DFT results

Crystal, Case, Theory, Remark, A_iso(²⁹Si) [MHz], Anisotropic part b of the silicon-29 hyperfine interaction (where A∥ = a + 2b) [MHz]
silicon, "substitutional Ag (Ag_Si), charge -2, spin 1/2, about C1 symmetry, nucleus: Si with 4 Si at 2.36 to 2.37 Å, 3.85 Å from the atom with the most spin", DD-PBE0 on HSE06 geometries, the isotropic part lacks core polarization, -31.2, -3.93